We ran HSE06 on LiCuP2N4 (I-4) and found that its theoretical electronic band gap is 3.25 eV.
When Pt2Ga2Te5 (#164) (NM calculation) is calculated with r2SCAN+rVV10, the theoretical electronic band gap is 0.00 eV.
We ran HSE06 on H2Si2CO3 (R3m) and found that its theoretical electronic band gap is 7.02 eV.
When Mg11V5O16 (#166) is calculated with r2SCAN+U, the theoretical electronic band gap is 2.06 eV.
We ran HSE06 on Ra2ThO4 (#61) and found that its theoretical electronic band gap is 4.06 eV.
We ran r2SCAN on Ba2SnGeO6 (R-3m) and found that its theoretical electronic band gap is 1.90 eV.
When SrMoN2 (#33) is calculated with HSE06, the theoretical electronic band gap is 0.69 eV.
When Cu18Zn2O15 (#88) is calculated with HSE06, the theoretical electronic band gap is 2.49 eV.
We ran HSE06 on Cs36CrAg17Bi18 (#2) and found that its theoretical electronic band gap is 1.10 eV.
When Ag2GaAlO4 (#12) is calculated with r2SCAN, the theoretical electronic band gap is 1.48 eV.
When CsRb7Au8 (#166) is calculated with HSE06, the theoretical electronic band gap is 2.58 eV.
When VCoB4 (R-3m) is calculated with r2SCAN, the theoretical electronic band gap is 0.00 eV.
When NiSnTe3 (#194) is calculated with r2SCAN+rVV10, the theoretical electronic band gap is 0.00 eV.
We ran r2SCAN on PdGa2O3 (P-1) and found that its theoretical electronic band gap is 0.00 eV.
When ZnV2OTe2 (I-4m2) is calculated with HSE06, the theoretical electronic band gap is 0.49 eV.
We ran r2SCAN+rVV10 on SnNb2O7 (P21/c) and found that its theoretical electronic band gap is 2.63 eV.
We ran HSE06 on Ca2C3 (C2/m) and found that its theoretical electronic band gap is 1.77 eV.
When Rh2WO6 (P42/mnm) is calculated with HSE06, the theoretical electronic band gap is 1.23 eV.
We ran r2SCAN on GeBAsO6 (#9) and found that its theoretical electronic band gap is 4.20 eV.
When RaMn2N2 (#119) is calculated with HSE06, the theoretical electronic band gap is 0.00 eV.
We ran r2SCAN+rVV10 on Cd3TeSe2 (Imm2) and found that its theoretical electronic band gap is 0.90 eV.
When TiVNi4Zn2Sb4 (P-42m) is calculated with r2SCAN, the theoretical electronic band gap is 0.00 eV.
When MnO (#29) is calculated with HSE06, the theoretical electronic band gap is 1.87 eV. Experiment gives MnO (Fm-3m) a band gap of 3.6 eV (298 K).
We ran r2SCAN on TiGe2N4 (#166) and found that its theoretical electronic band gap is 1.20 eV.